Computed values

crystal, space group, system, theory, remark, result
CrB-type niobium monoboride, -, "point defect O_{B}, 1 in 14", HSE06, -, DOS near E_F (about ±0.4 eV) 0.249 states/eV per atom
4H-silicon carbide (10-10) surface, "P6₃mc, hexagonal", "8.0 Å film, hydrogen-capped", r²SCAN, -, electron affinity (EA) 2.05 eV
HfSbSe₄, "C2/m, monoclinic", -, r²SCAN+D3(BJ), -, volume per atom 26.3 Å^3/atom
Co2Cu5, I4/mmm, "(110) surface, 8.8 Å film", vdW-DF-cx, -, magnetic moment per atom 0.47 Bohr magnetons per atom
MnRh₅In₄ (110) surface, "P4/mmm, tetragonal", 8.9 Å film, HSE03, -, DOS near E_F (about ±0.2 eV) 0.426 states/eV per atom; electron spin polarization in an energy window around E_F -11.80 %; maximum spin magnetic moment on a single atom 4.344 μ_B
V₆Mo (11-20) surface, "R-3, rhombohedral", 11.1 Å film, MACE-MPA-0 (machine-learned potential), -, specific surface energy 2.95 J/m2
Tl₂MnSiSe₄, "I-42m, tetragonal", -, PET-OMat-S (machine-learned potential), not the ground state, heat of formation -0.47 eV per atom
Sn₅Se₄, "P2₁/c, monoclinic", "point defect v_{Sn}⁰ (next to 3 Se and 3 Sn), 36-atom cell, Sn-rich", TM, doubtful: it includes the strain energy of another functional's geometry, E_form 0.97 eV
ScBi₂InO₆, "R3, rhombohedral", "point defect Cd_{Sc}, 14.3% Cd", r²SCAN, -, total spin magnetic moment of the cell 0.976 μ_B; maximum spin magnetic moment on a single atom 0.061 μ_B
Ti₂Ru₄PtAl₃ (11-20) surface, "R3m, rhombohedral", 8.5 Å film, vdW-DF2, doubtful: it includes the strain energy of another functional's geometry, specific surface energy 1.83 J/m2
SnPd₇Te₈, "P3m1, trigonal", close pair, r²SCAN, -, shortest Sn–Sn distance 3.318 Å
BaAgF₅, "P-1, triclinic", -, mBEEF, -, computed max. energy gap near E_F 4.970 eV; computed E_gap (HOMO-LUMO) 1.683 eV
AlB2-type BaGa₂, -, -, HSE06, -, volume per atom 29.3 Å^3/atom
Ti4FeZn, P4/mmm, "(110) surface, 10.4 Å film", LDA, -, DOS near E_F (about ±0.2 eV) 1.072 states/eV per atom
Cu₂HgSnSe₃Te, "Cm, monoclinic", "point defect Hg_{Sn}⁰, 32-atom cell", r²SCAN, -, mean outward NN displacement Δr around the defect 0.044 Å; maximum atomic displacement in the host lattice 0.232 Å
β-polonium (10-10) surface, -, 8.2 Å film, GGA-PBEsol, -, specific surface energy 0.28 J/m2